Calculated properties

Compound  Space group  System  Method  Remark  Result
Hf1 Si2  Cmcm, #63  randomly distributed Si vacancies, c = 5.9/100 per lattice site, or 9% relative to Si sites only  r²SCAN on PBEsol geometries  -  electronic density of states at the Fermi energy, N(E_F) 0.28 states/(eV atom)
Ru  P63/mmc  free-standing 1.07 nm thick (0001) film, 5 atomic layers  PBEsol on rescaled r²SCAN geometries  -  electronic density of states at the Fermi energy, N(E_F) 1.19 states/(eV atom)
CoSi2  Fm-3m  free-standing 3.07 nm thick (111) film, 30 atomic layers, both faces Si-terminated and cut 0.77 Å above the next Co layer, with 8.2 O atoms/nm² adsorbed in an ordered layer on the top face  r2SCAN  -  density of states at the Fermi energy per conductor atom 0.376 states/(eV atom)
Co1 Si1  P2₁3, #198  freestanding 0.44-nm-thick (100)-oriented thin film, 8 atomic layers thick, both Co/Si surface layers 0.87 Å above the subsurface Co/Si layer as cut  r2SCAN  the relaxation wasn't fully converged; magnetic here, unlike the bulk, perhaps spuriously; functionals differ widely on its moments  electronic density of states at the Fermi energy, N(E_F) 0.387 states/(eV atom)